[r²SCAN] NaMnAs (P4/nmm): density = 4.13 g cm⁻³, energy relative to competing phases = -173 meV atom⁻¹, E_coh per atom = 3.07 eV per atom; vs experiment: density 4.09 g/cm³ (Cu2Sb type, measured density)
[r²SCAN] rutile PdO2: density = 7.16 g cm⁻³, energy relative to competing phases = 48 meV atom⁻¹, E_coh per atom = 3.65 eV per atom, DOS at the Fermi level = 0.63 per eV per atom; vs experiment: density 7.44 g/cm³ (rutile, powder, pycnometric)
[r²SCAN] Sn6Mn6Ho (P6/mmm): density = 8.02 g cm⁻³, energy relative to competing phases = 2 meV atom⁻¹, DOS at the Fermi level = 0.52 per eV per atom
[r²SCAN] In3Te2 (P-3m1): density = 6.08 g cm⁻³, energy relative to competing phases = 141 meV atom⁻¹, E_coh per atom = 2.59 eV per atom, DOS at the Fermi level = 0.46 per eV per atom
[r2SCAN+U] CrCu6O8 (Fm-3m): density = 5.07 g cm⁻³, energy relative to competing phases = 118 meV atom⁻¹
[r²SCAN] CuGePS (R3m): density = 4.42 g cm⁻³, energy relative to competing phases = -13 meV atom⁻¹, E_coh per atom = 3.82 eV per atom, DOS at the Fermi level = 0.02 per eV per atom
[r²SCAN] Re2Sc5C7 (Cmmm): density = 6.63 g cm⁻³, energy relative to competing phases = -82 meV atom⁻¹, E_coh per atom = 6.93 eV per atom, DOS at the Fermi level = 0.18 per eV per atom
[r2SCAN+U] V2O3 (C2/c): density = 4.91 g cm⁻³, energy relative to competing phases = -47 meV atom⁻¹; vs experiment: V2O3 (R-3c): density 4.87 g/cm³ (293 K)
[r2SCAN+U+rVV10] TiAlLiO4 (P4322): density = 3.56 g cm⁻³, energy relative to competing phases = 35 meV atom⁻¹
[r²SCAN] CeSiO4 (I41/amd): density = 5.06 g cm⁻³, energy relative to competing phases = 22 meV atom⁻¹, E_coh per atom = 6.68 eV per atom
[r²SCAN] CoVGe (Pnma): density = 7.79 g cm⁻³, energy relative to competing phases = 97 meV atom⁻¹, E_coh per atom = 4.70 eV per atom, DOS at the Fermi level = 0.25 per eV per atom
[r²SCAN] y-Y2Si2O7: density = 4.06 g cm⁻³, energy relative to competing phases = 6 meV atom⁻¹, E_coh per atom = 6.91 eV per atom; vs experiment: Y2Si2O7 (phase not stated): density 4.06 g/cm³
[r2SCAN+rVV10] Mg3Te2Se (Cc): density = 3.67 g cm⁻³, energy relative to competing phases = 18 meV atom⁻¹, E_coh per atom = 3.35 eV per atom
[r²SCAN] ScYS2 (R-3m): density = 4.24 g cm⁻³, energy relative to competing phases = 21 meV atom⁻¹, E_coh per atom = 5.69 eV per atom, DOS at the Fermi level = 0.49 per eV per atom
[r²SCAN] ScDySb (P4/nmm): density = 7.14 g cm⁻³, energy relative to competing phases = -64 meV atom⁻¹, DOS at the Fermi level = 0.63 per eV per atom
[r²SCAN] ZnAg3F6 (P21/c): density = 6.16 g cm⁻³, energy relative to competing phases = 15 meV atom⁻¹, E_coh per atom = 3.15 eV per atom
[r2SCAN+U] Co3BiLi2O8 (P4332), non-spin-polarized: density = 6.20 g cm⁻³
[r2SCAN+rVV10] ordered In0.75Al0.25As (P-43m): density = 5.23 g cm⁻³, energy relative to competing phases = 8 meV atom⁻¹, E_coh per atom = 3.41 eV per atom
[r²SCAN] AlNb2 (P42/mnm): density = 6.89 g cm⁻³, energy relative to competing phases = -58 meV atom⁻¹, E_coh per atom = 5.83 eV per atom, DOS at the Fermi level = 0.61 per eV per atom; vs experiment: density 6.87 g/cm³
[r²SCAN] Sn5Ga2La4 (P2/m): density = 6.81 g cm⁻³, energy relative to competing phases = 10 meV atom⁻¹, E_coh per atom = 4.24 eV per atom, DOS at the Fermi level = 0.30 per eV per atom
[r²SCAN] AlSiTe (P-3m1): density = 3.61 g cm⁻³, energy relative to competing phases = 3 meV atom⁻¹, E_coh per atom = 3.82 eV per atom
[r2SCAN+rVV10] In2Te (R-3m): density = 6.54 g cm⁻³, energy relative to competing phases = 50 meV atom⁻¹, E_coh per atom = 2.84 eV per atom, DOS at the Fermi level = 0.37 per eV per atom; vs experiment: In2Te (phase not stated): density 6.47 g/cm³
[r²SCAN] ordered Cr2Ga0.5Al0.5C (P-6m2): density = 6.04 g cm⁻³, energy relative to competing phases = -2 meV atom⁻¹, E_coh per atom = 4.56 eV per atom, DOS at the Fermi level = 0.46 per eV per atom
[r2SCAN+U] beta'-Mo9O26: density = 4.24 g cm⁻³, energy relative to competing phases = -1 meV atom⁻¹